First-principles data

compound & case & theory & remark & ε(-2/-3) − E$_{VBM}$, Si$_{0.5}$Ge$_{0.5}$ [eV] & distance below the Si$_{0.5}$Ge$_{0.5}$ CBM of the Fermi level at which charge states -2 and -3 have equal formation energy [eV] & (-2/-3) charge transition level above the VBM of amorphous SiO$_{2}$ [eV] & depth of the (-2/-3) defect level below the conduction band edge of amorphous SiO$_{2}$ [eV] \\
\hline
Si monovacancy in the vicinity of the Si$_{0.5}$Ge$_{0.5}$(001)/SiO$_{2}$ interface with Si$_{0.5}$Ge$_{0.5}$ biaxially strained to the Si lattice parameter & at a depth of 4.9 Å in the Si$_{0.5}$Ge$_{0.5}$ from interface 1, with 2 Ge + 2 Si as nearest neighbors & HSE06 & one site in one model; one charge is only metastable; the defect moves or rebonds away from this site; a nearby site is lower; a lower state of another sort isn't counted; this method missed its lab check & 0.86 & -0.13 & 4.84 & 2.63 \\